* c-BAs, tantalum in an interstitial position (Taᵢ), charge +1: HSE06 hybrid DFT (remark: from a small supercell, whose images affect the defect strongly) Ta–As distance (4th to 6th nearest As atoms) 2.63 angstrom, radial spring constant between tantalum and the 4th to 6th closest arsenic atoms 8.7 eV/Å²